{"compound": "ordered Cd0.5Mg0.5S0.5Te0.5", "space_group": "P3m1", "method": "PET-MAD-S 1.6 (machine-learned potential)", "formation energy [eV per atom]": -1.0}
{"compound": "β-quartz GeO2", "space_group": "P6222", "method": "GGA-PBE", "formation energy [eV per atom]": -1.6, "measured": "GeO2 (amorphous): formation enthalpy -540 kJ/mol"}
{"compound": "ordered AlP0.5Sb0.5", "space_group": "Cm", "method": "PET-MAD-S 1.6 (machine-learned potential)", "formation energy [eV per atom]": -0.4}
{"compound": "ordered InP0.6As0.2Sb0.2", "space_group": "R3m", "method": "GGA-PBE", "formation energy [eV per atom]": -0.2}
{"compound": "CHfN2Ti2", "space_group": "Imm2", "method": "PET-MAD-S 1.6 (machine-learned potential)", "formation energy [eV per atom]": -1.7}
{"compound": "GeN8Si2Sn2Zr", "space_group": "Pm", "method": "PET-OMat-S (machine-learned potential)", "formation energy [eV per atom]": -0.4}
{"compound": "ordered Ge0.5Si0.5O2", "space_group": "C2", "method": "GGA-PBE", "formation energy [eV per atom]": -2.1}
{"compound": "Hf5N6Ti", "space_group": "P-3m1", "method": "r²SCAN", "formation energy [eV per atom]": -1.9}
{"compound": "ordered SnS1.25Se0.5Te0.25", "space_group": "Cm", "method": "r²SCAN", "remark": "doubtful: it includes the strain energy of another functional's geometry", "formation energy [eV per atom]": -0.4}
{"compound": "ordered GaP0.4As0.6", "space_group": "R3m", "method": "PET-OMat-S (machine-learned potential)", "formation energy [eV per atom]": -0.4}
{"compound": "PtPdNi2Ge4", "space_group": "Pm", "method": "GGA-PBEsol", "formation energy [eV per atom]": -0.4}
{"compound": "Ge8NbTi2V", "space_group": "C222", "method": "GGA-PBEsol", "formation energy [eV per atom]": -0.4}
{"compound": "ordered MoSSe0.25Te0.75", "space_group": "P3m1", "method": "PBE+D3(BJ)", "formation energy [eV per atom]": -0.6}
{"compound": "Ge2P2Te", "space_group": "P-3m1", "method": "PET-OMat-S (machine-learned potential)", "remark": "doubtful: it includes the strain energy of another functional's geometry", "formation energy [eV per atom]": 0.1}
{"compound": "Hf3O8W", "space_group": "P1", "method": "GGA-PBE", "formation energy [eV per atom]": -2.9}
{"compound": "SrCa2F6", "space_group": "I4/mmm", "method": "PET-MAD-S 1.6 (machine-learned potential)", "formation energy [eV per atom]": -4.3}